When Eu2Ta2O7Cl2 (C2/m) is calculated with DFT (PBEsol), the f-electron excitation energy to the unoccupied bands in the Hubbard-I approximation is 8.9 eV. We ran DFT (PBEsol) on C5 Ta4 U1 (R-3m) and found that its f-electron excitation energy to the unoccupied bands in the Hubbard-I approximation is 2.7 eV. We ran DFT (PBEsol) on Eu1 Na1 O2 (I4_1/amd) and found that its f-electron excitation energy to the unoccupied bands in the Hubbard-I approximation is 7.7 eV. When NaCl-type TmN is calculated with DFT (PBEsol), the f-electron excitation energy to the unoccupied bands in the Hubbard-I approximation is 4.7 eV. When O4 Sr1 Yb3 (Pm-3m) is calculated with DFT (PBEsol), the f-electron excitation energy to the unoccupied bands in the Hubbard-I approximation is 0.8 eV. When I1 La2 O4 Yb1 (P4/mmm) is calculated with DFT (PBEsol), the f-electron excitation energy to the unoccupied bands in the Hubbard-I approximation is 8.1 eV. We ran DFT (PBEsol) on Sb1 Se1 U1 (P4/nmm) and found that its f-electron excitation energy to the unoccupied bands in the Hubbard-I approximation is 1.0 eV. When SmAg2In (Fm-3m) is calculated with DFT (PBEsol), the f-electron excitation energy to the unoccupied bands in the Hubbard-I approximation is 5.6 eV. We ran DFT (PBEsol) on NaGdSiS4 (Pnma) and found that its f-electron excitation energy to the unoccupied bands in the Hubbard-I approximation is 9.2 eV. We ran DFT (PBEsol) on B4 Ru1 U1 (Cmmm) and found that its f-electron excitation energy to the unoccupied bands in the Hubbard-I approximation is 3.2 eV. We ran DFT (PBEsol) on SmAg4In (F-43m) and found that its f-electron excitation energy to the unoccupied bands in the Hubbard-I approximation is 6.3 eV. We ran DFT (PBEsol) on Al8 Fe4 Yb1 (I4/mmm) and found that its f-electron excitation energy to the unoccupied bands in the Hubbard-I approximation is 5.5 eV.